Calculated properties

compound  space group  case  method  remark  result
In-Ga-Zn oxide (amorphous, 4:1:1 metal atomic ratio)  -  O atom (of a hydroxyl; neighbours Ga at 1.90 Å (which has 4 O), Zn at 2.10 Å (5 O); H at 0.977 Å; 0.98 Å from the defect) at interstitial H (charge -1; as a hydroxyl; nearest metals Ga at 2.3 Å, In at 2.4 Å, In at 2.6 Å, Zn at 2.7 Å and In at 2.7 Å)  r2SCAN ΔSCF  a learned potential made the glass; metals trap two of the electrons, and in HSE06 such forms are almost never as stable as charge +1; without the cell's charged background, about 0.2 eV higher per unit of positive charge  core-electron binding energy shift ΔCEBE of O 1s from the O mean in the defect-free film 1.39 eV
In-Ga-Zn oxide (amorphous, 1:3:2 metal atomic ratio)  -  O atom (bonded to 1 Ga and 2 Zn at 1.82 to 2.05 Å), defect-free, quenched sample 3  LAK on r2SCAN geometries  such values missed their lab check; a learned potential made the glass  ¹⁷O quadrupolar coupling constant C_Q 4.33 MHz
ScAl2  Fd-3m, #227  V_{Sc} center  PBEsol + dilute-defect thermodynamics  the same calculation in r2SCAN missed its lab check on diffusion in compounds  E_f^eff (300 °C, stoichiometric) 2.11 eV; apparent defect formation energy at 300 °C, 0.2 at.% excess Al 1.17 eV; apparent defect formation energy at 300 °C, 0.2 at.% excess Sc 3.06 eV
amorphous In2O3  -  In atom (bonded to 6 O; 2.64 Å from the defect) at interstitial H (charge -1; as H on metal; nearest metals In at 1.9 Å, In at 1.9 Å, In at 2.6 Å, In at 2.6 Å and In at 3.8 Å)  HSE06 on r2SCAN geometries  such values missed their lab check, which had only other elements; a learned potential made the glass; usually not the lowest form at this charge  ¹¹⁵In NQCC (C_Q) 235 MHz
monoclinic HfO2  -  Mo_{Hf} center, charge 0, spin 1, about C1 symmetry, nucleus: Hf with 7 O at 2.04 to 2.25 Å, 3.41 Å from the atom with the most spin  DD-PBE0 on HSE06 geometries  hardly checked against measurements for such a metal; the isotropic part lacks core polarization  A_iso(¹⁷⁷Hf) 7.88 MHz; axial hyperfine constant b of hafnium-177 with A∥ = a + 2b 0.33 MHz
aqueous cleavage of the Si-O bond of Si(OH)2-O in the ring Si(OH)2O(SiH2O)4 (a cluster model of SiO2) by OH⁻  -  3 further explicit waters, etchant at 1 mol/L, associative path  r2SCAN-D4/SMD//B3LYP-D4  this method missed its lab check; the change with temperature is unreliable  lg(k/s⁻¹) per bond from Eyring theory at 80 °C and c(etchant) = 1 mol/L 3.4
gas-phase reaction Al(CH2CHCH2)(CH3)2 → Al(CH3) + CH3CH2CHCH2  -  -  ωB97M-V//PBE0-D3(BJ)  not checked against measurements  Δ_rH(298 K) 159.7 kJ/mol
the gas-phase dissociative ionization e⁻ + ClF5 → ClF4 + F⁺ + 2 e⁻  -  -  r2SCAN-D4//ωB97X-D3(BJ)  not checked against measurements  E_th (thermochemical, 0 K) 19.24 eV